Q: What does ωB97M-V//r²SCAN+rVV10 give for the reaction Si-H* + HfCpCl3 → Si-Cl* + HfH(C5H5)Cl2 (HfCpCl3 = trichloro(cyclopentadienyl)hafnium) on Si(100)-(2×1), with one H on each dimer atom (1.18 nm² cell) (remark: r2SCAN+rVV10 missed its lab check on barriers)?
A: The E_TS − E_IS, with the adsorbed state as initial state (IS) is 1.25 eV and the ΔE‡ relative to the separated reactants is 0.64 eV.

Task: estimate the RPBE//r²SCAN+rVV10 result for the reaction O-VOCl2* + H2O → O-VOCl(OH)* + HCl (co-reactant's ligand exchange; following O-H* + VOCl3 → O-VOCl2* + HCl; the grafted V is bonded to one O of the surface) on α-cristobalite SiO2(101) with 4.9 single silanols per nm² (1.63 nm² cell) (remark: r2SCAN+rVV10 missed its lab check on barriers).
Answer: surface reaction barrier from the adsorbed reactant, E_act 1.18 eV, ΔE_TS with reactants at infinite separation as reference 0.84 eV, reverse activation energy from the adsorbed products 0.61 eV and E_a,overall incl. desorption (largest energy increase from any state to a later one) 1.18 eV